Simulation summary

LAK with a full core hole on r2SCAN geometries run on amorphous In-Ga-Zn oxide (In:Ga:Zn = 1:2:1), O atom (neighbours Ga at 1.83 Å (which has 4 O), Ga at 1.86 Å (5 O), In at 2.13 Å (5 O)), defect-free, quenched sample 3, 1 eV broadening, energy scale calibrated to ZnO's measured peak (remark: not checked against measurements; a learned potential made the glass) finished: oxygen K-edge photoabsorption cross section at peak 1 of 2 = 1.11 Mb, absolute height of the 2nd of 2 peaks in the oxygen K-edge absorption spectrum = 1.02 Mb
r2SCAN with half a core hole run on amorphous multicomponent oxide with In, Ga and Zn cations in a mole ratio of 4:1:1, O atom (neighbours Zn at 1.97 Å (which has 4 O), In at 2.17 Å (5 O), In at 2.25 Å (6 O), In at 2.33 Å (6 O)), defect-free quenched configuration #1, spectral broadening 1 eV, measured ZnO peak used as the energy calibration standard (remark: not checked against measurements; a learned potential made the glass) finished: oxygen K-edge photoabsorption cross section at peak 1 of 3 = 1.14 Mb, absolute height of the 2nd of 3 peaks in the oxygen K-edge absorption spectrum = 1.01 Mb, O K-edge XANES peak cross-section (peak 3 of 3) = 0.48 Mb
LAK with a full core hole on r2SCAN geometries run on amorphous multicomponent oxide with In, Ga and Zn cations in a mole ratio of 3:1:1, O atom (neighbours In at 2.06 Å (which has 7 O), In at 2.09 Å (6 O), In at 2.15 Å (5 O)), defect-free quenched configuration #1, spectral broadening 1 eV, measured ZnO peak used as the energy calibration standard (remark: not checked against measurements; a learned potential made the glass) finished: oxygen K-edge photoabsorption cross section at peak 1 of 3 = 0.94 Mb, absolute height of the 2nd of 3 peaks in the oxygen K-edge absorption spectrum = 0.63 Mb, O K-edge XANES peak cross-section (peak 3 of 3) = 0.70 Mb
r2SCAN with a full core hole run on amorphous multicomponent oxide with In, Ga and Zn cations in a mole ratio of 2:1:1, O atom (neighbours Ga at 1.84 Å (which has 4 O), Zn at 1.94 Å (4 O), In at 2.03 Å (6 O)), defect-free quenched configuration #3, spectral broadening 1 eV, measured ZnO peak used as the energy calibration standard (remark: not checked against measurements; a learned potential made the glass) finished: oxygen K-edge photoabsorption cross section at peak 1 of 2 = 0.86 Mb, absolute height of the 2nd of 2 peaks in the oxygen K-edge absorption spectrum = 0.99 Mb
r2SCAN with a full core hole run on a-InGaZnO4 (low density, 4.75 g/cc), O atom (neighbours In at 2.08 Å (which has 4 O), In at 2.10 Å (5 O), In at 2.23 Å (5 O), In at 2.56 Å (6 O)), defect-free quenched configuration #1, spectral broadening 1 eV, measured ZnO peak used as the energy calibration standard (remark: not checked against measurements; a learned potential made the glass) finished: oxygen K-edge photoabsorption cross section at peak 1 of 4 = 1.30 Mb, absolute height of the 2nd of 4 peaks in the oxygen K-edge absorption spectrum = 0.56 Mb, O K-edge XANES peak cross-section (peak 3 of 4) = 0.59 Mb, O K-edge XAS intensity at the top of peak 4 of 4 (as a cross section) = 0.41 Mb
r2SCAN with a full core hole run on amorphous multicomponent oxide with In, Ga and Zn cations in a mole ratio of 1:3:2, O atom (neighbours Ga at 1.80 Å (which has 4 O), Ga at 1.83 Å (4 O), Ga at 2.34 Å (5 O); 2.99 Å from the defect) at an O vacancy (charge +2; the missing O was bonded to 1 Ga and 2 Zn; nearest metals Zn at 2.4 Å, Zn at 2.6 Å, Ga at 2.8 Å, Ga at 3.4 Å and Ga at 3.4 Å), broadened by 1 eV, energy scale aligned to the experimental peak of ZnO (remark: not checked against measurements; a learned potential made the glass) finished: oxygen K-edge photoabsorption cross section at peak 1 of 4 = 0.92 Mb, absolute height of the 2nd of 4 peaks in the oxygen K-edge absorption spectrum = 0.83 Mb, O K-edge XANES peak cross-section (peak 3 of 4) = 0.74 Mb, O K-edge XAS intensity at the top of peak 4 of 4 (as a cross section) = 0.42 Mb
r2SCAN with half a core hole run on amorphous multicomponent oxide with In, Ga and Zn cations in a mole ratio of 2:1:2, O atom (of a hydroxyl; neighbours Zn at 2.09 Å (which has 4 O), In at 2.19 Å (6 O), In at 2.20 Å (6 O); H at 0.998 Å; 1.0 Å from the defect) at interstitial H (charge +1; as a hydroxyl; nearest metals In at 2.6 Å, Zn at 2.7 Å, In at 2.7 Å, In at 2.7 Å and In at 2.8 Å), broadened by 1 eV, energy scale aligned to the experimental peak of ZnO (remark: not checked against measurements; a learned potential made the glass) finished: oxygen K-edge photoabsorption cross section at peak 1 of 2 = 0.61 Mb, absolute height of the 2nd of 2 peaks in the oxygen K-edge absorption spectrum = 1.71 Mb
LAK with a full core hole on r2SCAN geometries run on amorphous multicomponent oxide with In, Ga and Zn cations in a mole ratio of 4:2:3, O atom (neighbours Zn at 2.04 Å (which has 4 O), In at 2.16 Å (5 O), In at 2.25 Å (5 O), In at 2.27 Å (6 O); 2.88 Å from the defect) at an O vacancy (charge 0; the missing O was bonded to 2 In and 2 Ga; nearest metals Ga at 1.5 Å, Ga at 1.9 Å, In at 2.4 Å, In at 2.5 Å and Zn at 3.5 Å), broadened by 1 eV, energy scale aligned to the experimental peak of ZnO (remark: not checked against measurements; a learned potential made the glass; it may ionize in a larger cell) finished: oxygen K-edge photoabsorption cross section at peak 1 of 2 = 1.20 Mb, absolute height of the 2nd of 2 peaks in the oxygen K-edge absorption spectrum = 0.61 Mb
r2SCAN with a full core hole run on amorphous indium-zinc oxide (1:1 In:Zn), O atom (neighbours Zn at 1.91 Å (which has 4 O), Zn at 2.02 Å (5 O), Zn at 2.06 Å (4 O), In at 2.23 Å (6 O)), defect-free quenched configuration #4, spectral broadening 1 eV, measured ZnO peak used as the energy calibration standard (remark: not checked against measurements; a learned potential made the glass) finished: oxygen K-edge photoabsorption cross section at peak 1 of 2 = 1.09 Mb, absolute height of the 2nd of 2 peaks in the oxygen K-edge absorption spectrum = 0.50 Mb
LAK with a full core hole on r2SCAN geometries run on amorphous In-Ga-Zn oxide (In:Ga:Zn = 1:3:6), O atom (neighbours Zn at 1.93 Å (which has 4 O), Zn at 1.99 Å (4 O), Ga at 2.06 Å (5 O), In at 2.12 Å (6 O)), defect-free, quenched sample 4, 1 eV broadening, energy scale calibrated to ZnO's measured peak (remark: not checked against measurements; a learned potential made the glass) finished: oxygen K-edge photoabsorption cross section at peak 1 of 3 = 0.97 Mb, absolute height of the 2nd of 3 peaks in the oxygen K-edge absorption spectrum = 0.86 Mb, O K-edge XANES peak cross-section (peak 3 of 3) = 0.73 Mb
r2SCAN with a full core hole run on amorphous In-Ga-Zn oxide (In:Ga:Zn = 1:1:4), O atom (neighbours Ga at 1.94 Å (which has 5 O), Zn at 2.00 Å (4 O), Zn at 2.11 Å (5 O), In at 2.11 Å (5 O)), defect-free, quenched sample 1, 1 eV broadening, energy scale calibrated to ZnO's measured peak (remark: not checked against measurements; a learned potential made the glass) finished: oxygen K-edge photoabsorption cross section at peak 1 of 2 = 1.00 Mb, absolute height of the 2nd of 2 peaks in the oxygen K-edge absorption spectrum = 0.81 Mb
r2SCAN with a full core hole run on amorphous indium-zinc oxide (1:3 In:Zn), O atom (neighbours Zn at 1.88 Å (which has 4 O), Zn at 1.98 Å (4 O), Zn at 2.05 Å (4 O), In at 2.28 Å (6 O)), defect-free quenched configuration #3, spectral broadening 1 eV, measured ZnO peak used as the energy calibration standard (remark: not checked against measurements; a learned potential made the glass) finished: oxygen K-edge photoabsorption cross section at peak 1 of 4 = 0.83 Mb, absolute height of the 2nd of 4 peaks in the oxygen K-edge absorption spectrum = 0.88 Mb, O K-edge XANES peak cross-section (peak 3 of 4) = 0.40 Mb, O K-edge XAS intensity at the top of peak 4 of 4 (as a cross section) = 0.37 Mb